First-principles data

rock-salt calcia, under uniaxial strain of -0.8% in the [111] direction / DFT (PBEsol) / lattice constant a: 4.769 Å / density: 3.434 g/cm³ / mean distance to the nearest neighbour: 2.385 Å / shortest distance from Ca to its first shell of neighbours: 2.385 Å / longest distance from Ca to its first shell of neighbours: 2.385 Å / mean transverse strain: 0.186 %; vs experiment: unstrained CaO (cubic, Fm-3m): a = 4.81 Å (powder, 298 K, X-ray diffraction); unstrained CaO (lime, cubic, Fm-3m): density 3.32 g/cm³
ScInN2 (space group P-4m2), +1% biaxial strain in the (001) plane / DFT (PBEsol) / lattice constant a: 3.529 Å / lattice constant c: 4.761 Å / density: 5.259 g/cm³ / mean distance to the nearest neighbour: 2.111 Å / shortest distance from N to its first shell of neighbours: 2.092 Å / longest distance from N to its first shell of neighbours: 2.166 Å
diamond cubic elemental tin, pressure: 2 GPa / DFT (r2SCAN) / lattice constant a: 6.475 Å / density: 5.809 g/cm³ / mean distance to the nearest neighbour: 2.804 Å / shortest distance from Sn to its first shell of neighbours: 2.804 Å / longest distance from Sn to its first shell of neighbours: 2.804 Å / change in volume: -4.115 %; vs experiment: Sn (gray tin, Fd-3m) at ambient pressure: density 5.75 g/cm³; Sn (α, Fd-3m) at ambient pressure: a = 6.48 Å
NbAlCN (space group #156) / DFT (PBEsol) / lattice constant a: 3.223 Å / lattice constant c: 5.520 Å / density: 4.880 g/cm³ / mean distance to the nearest neighbour: 1.986 Å
rock-salt caesium fluoride, pressure: 6 GPa / DFT (r2SCAN) / lattice constant a: 5.715 Å / density: 5.406 g/cm³ / mean distance to the nearest neighbour: 2.857 Å / shortest distance from F to its first shell of neighbours: 2.857 Å / longest distance from F to its first shell of neighbours: 2.857 Å / change in volume: -14.21 %; vs experiment: CsF (Fm-3m) at ambient pressure: density 4.64 g/cm³ (single crystal); CsF (cF8, Fm-3m) at ambient pressure: a = 6.01 Å
Al3Pt2 (space group #164) / DFT (PBEsol) / lattice constant a: 4.205 Å / lattice constant c: 5.183 Å / density: 9.859 g/cm³ / mean distance to the nearest neighbour: 2.513 Å / shortest distance from Al to its first shell of neighbours: 2.498 Å / longest distance from Al to its first shell of neighbours: 3.042 Å; vs experiment: a = 4.209 Å (hexagonal); Al3Pt2 (phase not stated): density 9.862 g/cm³ (phase stable below 1794 K, X-ray)
2H-carborundum (space group #186), biaxially strained by +1.6% in the (11-20) plane / DFT (PBEsol) / lattice constant a: 3.109 Å / lattice constant c: 5.128 Å / density: 3.135 g/cm³ / mean distance to the nearest neighbour: 1.893 Å / shortest distance from Si to its first shell of neighbours: 1.893 Å / longest distance from Si to its first shell of neighbours: 1.922 Å; vs experiment: unstrained SiC (2H wurtzite, P63mc): density 3.2 g/cm³ (single crystal, X-ray density, X-ray diffraction); unstrained SiC (α, wurtzite, P63mc): a = 3.081, c = 5.039 Å
face-centered cubic palladium, pressure: 15 GPa / DFT (PBEsol) / lattice constant a: 3.796 Å / density: 12.93 g/cm³ / mean distance to the nearest neighbour: 2.684 Å / shortest distance from Pd to its first shell of neighbours: 2.684 Å / longest distance from Pd to its first shell of neighbours: 2.684 Å / change in volume: -6.017 %; vs experiment: Pd (Fm-3m) at ambient pressure: a = 3.88 Å, density 12 g/cm³ (at STP)